DFT results

We ran r2SCAN+rVV10 on a-Si-B-O (cation ratio Si:B = 74:26) (remark: a learned potential made the glass; the cells have voids) and found that its longitudinal elastic wave speed is 5.39 km s⁻¹ and its transverse elastic wave velocity is 3.20 km s⁻¹.

We ran r2SCAN+rVV10 on a-Si22.7Al10B4.5O54N8.8 (remark: a learned potential made the glass) and found that its longitudinal elastic wave speed is 6.52 km s⁻¹ and its transverse elastic wave velocity is 3.82 km s⁻¹.

When a-B29.8O58.5Ba7.3Al4.4 is calculated with r2SCAN+rVV10 (remark: a learned potential made the glass), the longitudinal elastic wave speed is 4.41 km s⁻¹ and the transverse elastic wave velocity is 2.41 km s⁻¹.

We ran r2SCAN+rVV10 on a-Ge-Si-B-P-O (cation ratio Ge:Si:B:P = 31:27:23:19) (remark: a learned potential made the glass; the cells have voids) and found that its longitudinal elastic wave speed is 4.65 km s⁻¹ and its transverse elastic wave velocity is 2.69 km s⁻¹.

When amorphous B-doped SiO2 (17 cation % B) is calculated with r2SCAN+rVV10 (remark: a learned potential made the glass; the cells have voids), the longitudinal elastic wave speed is 5.38 km s⁻¹ and the transverse elastic wave velocity is 3.18 km s⁻¹.

We ran r2SCAN+rVV10 on a-Si24.3B16.9O28.2N30.6 (remark: a learned potential made the glass; the cells have voids) and found that its longitudinal elastic wave speed is 7.81 km s⁻¹ and its transverse elastic wave velocity is 4.44 km s⁻¹.

When a-B-Si-Al-Zn-O (cation ratio B:Si:Al:Zn = 42:40:11:7) is calculated with r2SCAN+rVV10 (remark: a learned potential made the glass), the longitudinal elastic wave speed is 4.87 km s⁻¹ and the transverse elastic wave velocity is 2.92 km s⁻¹.

We ran r2SCAN+rVV10 on a-Si-B-Ca-O (cation ratio Si:B:Ca = 41:34:25) (remark: a learned potential made the glass) and found that its longitudinal elastic wave speed is 5.23 km s⁻¹ and its transverse elastic wave velocity is 2.95 km s⁻¹.

We ran r2SCAN+rVV10 on amorphous Si54Y40B6 oxynitride with 35% N (remark: a learned potential made the glass) and found that its longitudinal elastic wave speed is 6.42 km s⁻¹ and its transverse elastic wave velocity is 3.47 km s⁻¹.

We ran r2SCAN+rVV10 on amorphous Si53B25Sr22 oxynitride with 42% N (remark: a learned potential made the glass) and found that its longitudinal elastic wave speed is 5.96 km s⁻¹ and its transverse elastic wave velocity is 3.33 km s⁻¹.

We ran r2SCAN+rVV10 on a-Nb-W-Ta-O (cation ratio Nb:W:Ta = 36:36:28) (remark: a learned potential made the glass; the cells have voids) and found that its longitudinal elastic wave speed is 3.44 km s⁻¹ and its transverse elastic wave velocity is 1.91 km s⁻¹.

When a-Si-B-Al-O (cation ratio Si:B:Al = 38:34:28) is calculated with r2SCAN+rVV10 (remark: a learned potential made the glass; the cells have voids), the longitudinal elastic wave speed is 5.44 km s⁻¹ and the transverse elastic wave velocity is 3.16 km s⁻¹.

We ran r2SCAN+rVV10 on a-(B0.68Y0.32)2O3 (remark: a learned potential made the glass) and found that its longitudinal elastic wave speed is 5.69 km s⁻¹ and its transverse elastic wave velocity is 3.03 km s⁻¹.

We ran r2SCAN+rVV10 on amorphous Si72B11Al10La7 oxynitride with 38% N (remark: a learned potential made the glass) and found that its longitudinal elastic wave speed is 7.10 km s⁻¹ and its transverse elastic wave velocity is 4.04 km s⁻¹.

We ran r2SCAN+rVV10 on a-Si-B-Ge-O (cation ratio Si:B:Ge = 58:24:18) (remark: a learned potential made the glass; the cells have voids) and found that its longitudinal elastic wave speed is 4.80 km s⁻¹ and its transverse elastic wave velocity is 2.86 km s⁻¹.

We ran r2SCAN+rVV10 on a-Si-Al-B-P-O (cation ratio Si:Al:B:P = 35:31:20:14) (remark: a learned potential made the glass) and found that its longitudinal elastic wave speed is 5.62 km s⁻¹ and its transverse elastic wave velocity is 3.27 km s⁻¹.

We ran r2SCAN+rVV10 on a-Si34.1La4.2B3.8O13.3N44.6 (remark: a learned potential made the glass) and found that its longitudinal elastic wave speed is 7.78 km s⁻¹ and its transverse elastic wave velocity is 4.41 km s⁻¹.

We ran r2SCAN+rVV10 on a-Si23.3B14.9O47.6N14.2 (remark: a learned potential made the glass) and found that its longitudinal elastic wave speed is 6.53 km s⁻¹ and its transverse elastic wave velocity is 3.65 km s⁻¹.

When a-Li-Si-B-Al-O (cation ratio Li:Si:B:Al = 35:30:27:8) is calculated with r2SCAN+rVV10 (remark: a learned potential made the glass), the longitudinal elastic wave speed is 5.49 km s⁻¹ and the transverse elastic wave velocity is 3.18 km s⁻¹.

When a-Si33.5B5.9O30.3N30.3 is calculated with r2SCAN+rVV10 (remark: a learned potential made the glass), the longitudinal elastic wave speed is 8.37 km s⁻¹ and the transverse elastic wave velocity is 4.80 km s⁻¹.

We ran r2SCAN+rVV10 on a-Si21.3Ca11.5B6Y3.8O35.1N22.4 (remark: a learned potential made the glass) and found that its longitudinal elastic wave speed is 6.51 km s⁻¹ and its transverse elastic wave velocity is 3.55 km s⁻¹.

When a-Si24.9Al11.1B3.6O38.1N22.4 is calculated with r2SCAN+rVV10 (remark: a learned potential made the glass), the longitudinal elastic wave speed is 7.84 km s⁻¹ and the transverse elastic wave velocity is 4.47 km s⁻¹.

When an amorphous solid of 47.7% Li2O, 52.3% B2O3 by moles is calculated with r2SCAN+rVV10 (remark: a learned potential made the glass), the longitudinal elastic wave speed is 5.96 km s⁻¹ and the transverse elastic wave velocity is 3.39 km s⁻¹.

We ran r2SCAN+rVV10 on a-Si-K-B-O (cation ratio Si:K:B = 50:29:21) (remark: a learned potential made the glass) and found that its longitudinal elastic wave speed is 4.23 km s⁻¹ and its transverse elastic wave velocity is 2.40 km s⁻¹.

We ran r2SCAN+rVV10 on a-Si-B-P-O (cation ratio Si:B:P = 50:44:6) (remark: a learned potential made the glass) and found that its longitudinal elastic wave speed is 4.71 km s⁻¹ and its transverse elastic wave velocity is 2.83 km s⁻¹.

We ran r2SCAN+rVV10 on a-B-Si-O (cation ratio B:Si = 50:50) (remark: a learned potential made the glass; the cells have voids) and found that its longitudinal elastic wave speed is 4.45 km s⁻¹ and its transverse elastic wave velocity is 2.70 km s⁻¹.

When amorphous Si54K30B16 oxide is calculated with r2SCAN+rVV10 (remark: a learned potential made the glass), the longitudinal elastic wave speed is 3.99 km s⁻¹ and the transverse elastic wave velocity is 2.34 km s⁻¹.

When a-Nb-W-Si-O (cation ratio Nb:W:Si = 67:24:9) is calculated with r2SCAN+rVV10 (remark: a learned potential made the glass; the cells have voids), the longitudinal elastic wave speed is 3.61 km s⁻¹ and the transverse elastic wave velocity is 2.09 km s⁻¹.

When a-Si33.9B8.5O11.5N46.1 is calculated with r2SCAN+rVV10 (remark: a learned potential made the glass), the longitudinal elastic wave speed is 9.63 km s⁻¹ and the transverse elastic wave velocity is 5.57 km s⁻¹.

We ran r2SCAN+rVV10 on a-Si-B-Mg-O (cation ratio Si:B:Mg = 68:22:10) (remark: a learned potential made the glass; the cells have voids) and found that its longitudinal elastic wave speed is 5.24 km s⁻¹ and its transverse elastic wave velocity is 3.19 km s⁻¹.

We ran r2SCAN+rVV10 on a-Si-Al-Zr-B-O (cation ratio Si:Al:Zr:B = 42:23:23:12) (remark: a learned potential made the glass) and found that its longitudinal elastic wave speed is 5.59 km s⁻¹ and its transverse elastic wave velocity is 3.21 km s⁻¹.